Computed values

Within PET-OMAD-S (machine-learned potential), Sr2Pt5Cd5 (Amm2) is found to have a shear modulus (Hill average) of 40.35 GPa and a Young's modulus (Hill average) of 107.1 GPa.